Calculated properties

At the r²SCAN level, tetragonal BaMg₂F₆ in P4/mmm shows a mean Bader charge (Ba) of 1.71 e, a mean Bader charge (Mg) of 1.80 e and a mean Bader charge (F) of -0.88 e.
At the r²SCAN+rVV10 level, orthorhombic Ag₂MnGeTe₄ in Pmn2₁ shows a mean Bader charge (Ag) of 0.14 e, a mean Bader charge (Mn) of 0.96 e, a mean Bader charge (Ge) of 0.48 e and a mean Bader charge (Te) of -0.43 e.